DFT results

* Mg3Hg2Se5 in Imm2, No. 44: r²SCAN V/N 27.4 A^3/atom
* Sc3VO6 in R-3, No. 148: derived from displacements and Berry phases for the dielectric response (r2SCAN) frequency of the softest polar mode 300 cm^-1
* Zr2Mo2C3 in C2/m, No. 12: r²SCAN theoretical bandgap energy 0.00 eV
* CuZnW2O8 in P1, No. 1: HSE06, on the structure from r2SCAN, of the electrons alone, at long wavelengths birefringence magnitude 0.206, refractive index 2.169
* Sc2TeS2 in Immm, No. 71: derived from AMSET without the carriers' screening of phonons (r2SCAN's bands fitted to HSE06's, with spin-orbit coupling), and from the phonons' Boltzmann equation (r2SCAN+rVV10) peak p-type ZT at 600 K with the lattice thermal conductivity scaled from 300 K 0.096
* Mg2RuSi2 in C2/m, No. 12: r²SCAN intrinsic London penetration depth from r²SCAN, with any correction for spin-orbit coupling 64 nm, intrinsic coherence length ξ_0 (r²SCAN, SOC-corrected where applicable) 2154 nm, r2SCAN λ⟨ω²⟩ with spin-orbit correction where applied 283 meV², ω_log (r2SCAN, with any SOC correction) 22.2 meV
* Fe2Ni3(105) in I4/mmm, No. 139: r²SCAN surface energy σ 2.31 J m-2
* γ-TCP: r²SCAN magnetic moment per atom 0.00 μ_B/atom
* Sr2PrSbO6 in Fm-3m, No. 225: r²SCAN (remark: 4f moments left out) magnetic moment per atom 0.00 μ_B/atom
* Sc2SiTe in I4_1/amd, No. 141, temperature: 300: HSE06 relative contribution of four-phonon processes to the scattering of heat-carrying modes at 300 K, from the Boltzmann transport equation with HSE06 7.8 %, κ-weighted median phonon MFP (HSE06, BTE, 300 K) 40.6 nm
* Mn3Fe in P4/mmm, (001) surface: r²SCAN surface energy σ 1.99 J m-2
* InAlSeS2 in P6_1, No. 169: HSE06 magnetic moment per atom 0.00 μ_B/atom
* LiMo2O4 in Imm2, No. 44: HSE06 magnetic moment per atom 0.14 μ_B/atom
* aluminium telluride in Cc, No. 9: perturbation theory (r2SCAN) clamped-ion permittivity ε_∞ used for AMSET transport calculations 7.0
* SrZrTeO6 in P312: r²SCAN V/N 14.9 A^3/atom
* MgAlO(BO3) in Pnma, No. 62: Boltzmann equation in the hybrid HSE06 off-diagonal share of the lattice thermal conductivity at 300 K in an HSE06 BTE calculation 6.40 %, highest-to-lowest directional ratio of lattice thermal conductivity κ_l at 300 K obtained by solving the BTE with HSE06 1.75, min. principal κ_L (300 K, BTE, HSE06) 8.27 W/mK, avg. phonon linewidth/frequency (300 K, BTE, HSE06) 1.55 %, mean phonon thermal conductivity at 300 K from Boltzmann transport with the HSE06 hybrid functional 10.71 W/mK, κ_l,avg (HSE06, T = 300 K, grain size 20 nm) 5.31 W/mK
* Sc3Cu2Ga(11-20) in P-3m1, No. 164: r²SCAN workfunction 3.81 eV
* ilmenite-type manganese metastannate: r2SCAN+U density 6.08 g cm⁻³, signed distance to the hull of all other phases (positive above) 1 meV atom⁻¹
* rock-salt PbTe in Fm-3m: r2SCAN+rVV10 ΔE_f -0.49 eV atom⁻¹; vs observed: formation enthalpy -70.3 kJ/mol
* V12CoGa3 in Pmmm, No. 47: r²SCAN theoretical bandgap energy 0.00 eV
* ScTi2N in Cmmm, No. 65: r2SCAN, with independent particles film extinction coefficient at 365 nm 1.99, 365 nm refractive index (RI) of the film 2.11
* orthorhombic indium(III) tungstate: r2SCAN with independent particles and HSE06's gap, at 589 nm birefringence Δn at 589 nm for a photon energy below the direct gap 0.007, refractive index at 589 nm (for photon energies below the direct gap) 1.77
* Rh2GeAs in Pmc2_1, No. 26: r2SCAN+rVV10 shear modulus 87 GPa, modulus of elasticity in tension 227 GPa
* Sr3Mg2Sb4 in C2/m, No. 12: r2SCAN+rVV10 smallest principal value of the plasma frequency tensor 0.39 eV, largest principal plasma frequency 1.39 eV, ħω_p,a 0.61 eV, ħω_p,b 1.11 eV, plasma energy along the c direction 1.38 eV, RMS Fermi velocity v_F,rms 3.51 10⁵ m/s
* GdV2O4(103) in I4_1/amd, No. 141: r²SCAN surface energy σ 1.54 J m-2
* kesterite Ag2ZnGeS4 in I-4, No. 82: an optimally tuned hybrid (PBE-based) tuned short-range exact-exchange admixture 27.3 %, quadratic spread of the Wannier function used to tune the functional 2.18 Å²
* niningerite (magnesium sulphide): TASK theoretical TASK lowest direct band gap minus fundamental band gap 1.41 eV
* ScNb4C4(310) in I4/m, No. 87: r²SCAN workfunction 3.62 eV
* ZnBeTe2 in P-4m2: r2SCAN with spin-orbit coupling r2SCAN valence-band split-off energy 0.893 eV, r2SCAN spin splitting at the valence band maximum 0.000 meV, linear spin-splitting coefficient at the valence band maximum (r2SCAN) 0.03 eV Å, Rashba-like share of the spin pattern at the top of the valence band (r2SCAN meta-GGA) 0.00 %, r2SCAN spin splitting at the conduction band minimum 0.000 meV
* calcite LuBO3 in R-3c: r²SCAN lattice thermal conductivity along the most conductive direction at 300 K (BTE, r2SCAN) 9.43 W/mK
* Nb2SbS10 in P21212: HSE06 HSE06 hole DOS mass 7.09 m0, hole Fermi surface complexity factor (HSE06) 2.4, smallest eigenvalue of the HSE06 hole effective mass tensor 2.08 m0, HSE06 hole effective mass along the heaviest direction 42.78 m0, minimum same-k energy spacing between the topmost valence band and the next near the valence band maximum in HSE06 0.00 eV, assured p-type complexity factor at the HSE06 level 2.4
* InO in I4/mmm: r2SCAN+rVV10, harmonic lowest Γ-point optical phonon frequency (r2SCAN, negative if imaginary) 137 cm^-1, ω_max(Γ) (r2SCAN, no LO-TO splitting) 537 cm^-1, r2SCAN frequency of the softest cell-doubling mode (imaginary shown as negative) 45 cm^-1, frequency of the most unstable phonon mode from r2SCAN (negative, or 0 if all modes are stable) 0 cm^-1, highest r2SCAN phonon frequency 597 cm^-1, average phonon frequency ⟨ω⟩ calculated with r2SCAN 284 cm^-1